[LAK on r2SCAN geometries] amorphous InGaZnO4 of low density (5.53 g/cm³), H atom (neighbours In at 1.80 Å (which has 4 O), In at 2.04 Å (3 O); nearest O at 2.82 and 2.86 Å) at an O vacancy holding one H (charge 0; as H on metal; the missing O was bonded to 4 In; nearest metals In at 2.2 Å, In at 2.3 Å, In at 2.6 Å, In at 2.7 Å and Ga at 3.6 Å) (remark: a learned potential made the glass; this form is never the stable one in HSE06): local s spin magnetization inside the PAW sphere = 0.005 electrons